SrZnBi₂ [I4/mmm] by G0W0@r2SCAN -> G0W0 band narrowing at the Fermi level (r2SCAN starting point) -5 %, occupied quasiparticle bandwidth from one-shot GW on r2SCAN 5.40 eV, quasiparticle residue Z<sub>F</sub> at the Fermi surface in G₀W₀ starting from r2SCAN 0.715